Simulation summary

Q: What does r2SCAN+rVV10 give for Sr2Zn2Sb3 (space group C2/m)?
A: The average volume of strontium atoms by Bader partitioning is 20.2 Å³, the average volume of zinc atoms by Bader partitioning is 18.3 Å³ and the average volume of antimony atoms by Bader partitioning is 40.8 Å³.